First-principles data

crystal	symmetry	case	experiment	method	remark	result
C2H8IN	C2/m	at 3 GPa	-	PET-OMAD-S+D3(BJ) (machine-learned potential)	doubtful: it relaxed to a cell whose proportions differ from the given one's by over 8%; without LO-TO splitting	maximum zone-center phonon frequency (no LO-TO splitting) 3048 cm⁻¹
AlLaBi$_2$O$_6$	P4/mmm	-	-	WC	doubtful: it includes the strain energy of another functional's geometry	E$_{form}$ -1.63 eV per atom
B2 TiNi	-	P = 16 GPa	-	r2SCAN meta-GGA	-	mean density of states in a window of roughly ±0.2 eV centred on E$_F$ 1.183 states/eV per atom; Fermi-surface average of v$_F$ 3.856 10⁵ m/s
C10H8N6	P21	at 1.5 GPa	-	HISS	-	calculated minimum direct band gap 5.287 eV
CuPt$_6$Sb	P4/mmm	P4/mmm-ordered, unlike-pair fraction 33%	-	vdW-DF3-opt1	-	mean density of states in a window of roughly ±0.4 eV centred on E$_F$ 0.759 states/eV per atom
AlB2-type tantalum diboride	P6/mmm	-	Debye temperature 545 K	r2SCAN meta-GGA	-	Debye temperature from elastic constants 642.5 K
silicon disulfide	C2	-	-	HSE06 hybrid DFT	-	calculated bandgap 4.19 eV
CoRhMnSi	F$\bar{4}$3m	biaxially strained by -3% in the (001) plane	-	HSE06 hybrid DFT	-	magnetization M 1.26 μB per atom
Ni$_2$Ru$_3$	R$\bar{3}$m	-	-	DFT-LDA	-	mean density of states in a window of roughly ±0.2 eV centred on E$_F$ 1.468 states/eV per atom; degree of spin polarisation around E$_F$ -18.08 %; maximum local spin moment 0.277 μB
AgYO$_2$	R$\bar{3}$m	-	-	mBEEF	-	CBM effective mass 0.64 m0
3R-tungsten disulfide	R3m	+1% uniaxial deformation along [1$\bar{1}$00]	unstrained WS2 (3R, R3m): optical gap 2.07 eV	GLLB-SC	-	calculated bandgap 1.71 eV
SnW$_2$S$_6$	P3m1	-	-	r²SCAN+D3(BJ)	-	unit cell dimension a 3.302 Å; c-axis length 18.45 Å; density 6.467 g cm⁻³; average nearest-neighbor distance ⟨d$_{NN}$⟩ 2.462 Å; d$_{min}$(Sn–first shell) 2.513 Å; longest center-to-vertex distance in the Sn coordination polyhedron 2.514 Å
alpha-tin monosulfide	Pnma	biaxially strained by -0.8% in the (001) plane	unstrained SnS (orthorhombic, Pnma): hole mass 0.95 m_e (density-of-states)	LAK	-	harmonic mean of the directional hole effective masses 0.653 m0
Y$_2$AsPO$_6$	R3m	-	-	r2SCAN meta-GGA	-	average volume per atom 17.1 A^3/atom
RuW$_5$Ti$_6$	Immm	-	-	PET-OMat-S (machine-learned potential)	-	shear modulus (VRH average) 32.89 GPa; aggregate Young's modulus Y (VRH) 93.09 GPa; Poisson's ratio from the Hill-averaged bulk and shear moduli 0.415; isotropic aggregate V$_P$ 4.455 km/s; transverse wave speed c$_T$ in a polycrystalline solid 1.695 km/s; Debye temperature from elastic constants 228.1 K
Ga$_2$PdPtZr$_2$	P$\bar{6}$m2	-	-	r2SCAN meta-GGA	-	E$_{form}$ -0.89 eV per atom